DFT results

With GGA-PBEsol, we obtain for a neutral Bi-site vacancy (site 2 of 2) in a sheet of GeBi2Te4 (+1% in-plane biaxial strain, 28-atom supercell) a height difference Δz between the highest and lowest atoms of 10.98 Å, an average outward displacement of the defect's nearest neighbors of -0.158 Å and a maximum change in position of a host atom of 0.313 Å. With GGA-PBEsol, we obtain for the (110) surface of WMoN (P2/m) (4.9 Å film) a computed band gap of 0.00 eV. With GGA-PBEsol, we obtain for Ag4TiS4 (I-42m) an elastic tensor component C13 of 45.64 GPa, an elastic tensor component C33 of 56.46 GPa, an elastic tensor component C44 of 6.21 GPa, a polycrystalline Poisson's ratio ν (Hill average) of 0.390, a vL (polycrystal) of 3.755 km s⁻¹ and an aggregate shear-wave velocity VS of 1.598 km s⁻¹. With DFT-LDA, we obtain for MoNbO4 (P-421m, No. 113) a DOS near EF (about ±0.4 eV) of 0.408 states/eV per atom. Calculations on a neutral Sn-site vacancy in Si2GeSn (P-6m2, No. 187) (supercell size: 32 atoms) with GGA-PBEsol yield a DOS near EF (about ±0.4 eV) of 0.231 states/eV per atom. Calculations on Sb substituting for Ge in GeSi5 (P-1) (1 in 4) with PET-MAD-S 1.6 (machine-learned potential) yield a substitutional energy of 0.74 eV. With r²SCAN, we obtain for a neutral Se-site vacancy in Hg3Zn3Se3Te2S (P31m, No. 157) (supercell size: 36 atoms) an average outward displacement of the defect's nearest neighbors of -0.266 Å and a maximum change in position of a host atom of 2.191 Å. With DFT-LDA, we obtain for the (110) surface of 3C-SiC (F-43m) (4.6 Å film, hydrogen-capped) an E_vac − E_CBM of 2.85 eV. With r²SCAN+D3(BJ), we obtain for Sn substituting for Al in ScAlSe3 (P3m1, No. 156) (on 1 of 7 sublattice sites) a unit-cell edge length a of 3.894 Å, a unit-cell parameter c of 9.503 Å, a mean dopant–neighbour distance over the 4 closest atoms of 2.701 Å and a relative change in volume per atom of 2.190 %. With GGA-PBEsol, we obtain for RuCuAl4 (I422, No. 97) a computed band gap of 0.00 eV. With GGA-PBE, we obtain for a neutral C-site vacancy in Na2PtC2 (P-3m1, No. 164) (30-atom simulation cell, with respect to the elemental phases) an E_f of 4.02 eV. Calculations on a sheet of 1T-TiSSe (P3m1, No. 156) (1L) with PW91 yield a DOS near EF (about ±0.2 eV) of 0.241 states/eV per atom. Calculations on the (110) surface of Ni2MgSn (Fm-3m) (10.8 Å film) with SevenNet-0 (machine-learned potential) yield a specific surface energy of 0.83 J m-2. With GGA-PBE, we obtain for InAlSb2 (Pmm2, No. 25) a DOS near EF (about ±0.4 eV) of 0.396 states/eV per atom. Calculations on the (11-20) surface of w-BN (P63mc) (5.1 Å film) with HSE yield an E_vac − E_CBM of 2.08 eV. As measured, BN (cubic, F-43m) has an electron affinity of -0.3 eV. With MACE-MPA-0 (machine-learned potential), we obtain for the (001) surface of rutile MoO2 (P42/mnm) (4.7 Å film) a specific surface energy of 1.76 J m-2.